Simulation summary

| formula | symmetry | case | functional | remark | average electron effective mass [mₑ] | experiment |
|---|---|---|---|---|---|---|
| cubic Cs2RbAsBr6 | Fm-3m | (001)-plane biaxial strain: +1% | GGA-PBEsol | - | 0.46 | - |
| Sc3In2N5 | R-3m | -1% uniaxial strain along [0001] | GGA-PBEsol | - | 0.37 | - |
| monoclinic InB4N3As2 | Cm | - | r2SCAN+D3(BJ) | - | 0.47 | - |
| NaCl-type cesium iodide | - | (001)-plane biaxial strain: -1.5% | PBE+D3(BJ)+SOC | - | 0.33 | unstrained CsI (CsCl type, Pm-3m): electron mass 0.42 m_e (band mass, not polaron mass) |
| 4H-SiC | P63mc | -1.2% biaxial strain in the (0001) plane | r²SCAN | - | 0.34 | unstrained SiC (4H, P63mc): electron mass 0.36 m_e (conductivity) |
| monoclinic HfTi3Se8 | Cm | - | GFN1-xTB (tight binding) | doubtful: the gap is so narrow that the bands may be inverted | 3.95 | - |
| orthorhombic Sn2AsF | Pmn21 | - | GGA-PBEsol | doubtful: the gap is so narrow that the bands may be inverted | 0.22 | - |
| NaBr | Fm-3m | on the lattice of NaCl | PBEsol+SOC | - | 0.29 | - |
| HgZnS2 | Cm | - | r²SCAN | - | 0.11 | - |
| MgZnSi2N4 | P21 | +0.75% biaxial strain in the (001) plane | GGA-PBEsol | - | 0.35 | - |
| tetragonal ZrTi3O8 | P-4m2 | (110)-plane biaxial strain: -2.4% | rev-vdW-DF2 | - | 0.62 | - |
| cubic potassium cadmium trichloride | Pm-3m | - | optB88-vdW | - | 0.23 | - |
| orthorhombic YSc2In2N5 | Immm | - | rev-vdW-DF2 | doubtful | 0.16 | - |
| AlB7N8 | Pmm2 | - | r2SCAN+D4 | doubtful | 0.82 | - |
| monoclinic InGaAl2O6 | Cm | uniaxial [100] strain of +1%, laterally clamped | GGA-PBE | - | 0.30 | - |
| Na5Cl4Br | R-3m | - | LDA | - | 0.36 | - |
| monoclinic CsBi | P21/c | - | r²SCAN | - | 0.55 | - |
| tetragonal BaCaSn2O6 | P4/mmm | - | PBEsol+D3(BJ) | - | 0.19 | - |
| monoclinic Zn2SSe | Cm | - | LDA | - | 0.13 | - |
| GeSb2S4 | R3m | - | rVV10 | doubtful: the gap is so narrow that the bands may be inverted | 2.85 | - |
| YScAlN3 | Imm2 | - | GGA-PBEsol | doubtful | 0.28 | - |
| ScYGa2N4 | R3m | - | optB88-vdW | - | 0.31 | - |
| rhombohedral lithium orthotellurate | R-3 | (0001)-plane biaxial strain: +2.4% | GGA-PBEsol | - | 0.71 | - |
| natrite (sodium carbonate) | - | (010)-plane biaxial strain: +2% | r²SCAN | - | 0.61 | - |
| monoclinic RbCuH2O2 | C2 | - | PBEsol+D3 | - | 0.78 | - |
| tetragonal BaTiO3 | P4mm | - | GLLB-SC | - | 0.82 | electron mass 6.5 m_e |
| monoclinic manganese pyrophosphate | P21/c | (001)-plane biaxial strain: +0.8% | RPBE | not the ground state | 3.48 | - |
| rock-salt strontium oxide | Fm-3m | - | GLLB-SC | - | 0.59 | electron mass 0.77 m_e (polaron, Hall mobility) |
| β-gallium selenide | P63/mmc | - | PBE+D3(BJ) | - | 0.11 | electron mass 0.5 m_e (hexagonal, in the basal plane) |
| trigonal MgZn2O3 | P3m1 | under an applied pressure of 8 GPa | GGA-PBEsol | - | 0.22 | - |
| rhombohedral BiInSe2Te | R3m | - | LDA (VWN) | doubtful: the gap is so narrow that the bands may be inverted | 0.18 | - |
| perovskite potassium tantalate | - | (001)-plane biaxial strain: -3% | GGA-PBEsol | - | 0.37 | unstrained KTaO3 (perovskite, Pm-3m): electron mass 0.8 m_e (density-of-states, Seebeck coefficient) |